With PBEsol, we obtain for ScMnNi2P2 (Pmn21) (+2% biaxial strain in the (001) plane) a V/N of 12.8 Å³/atom.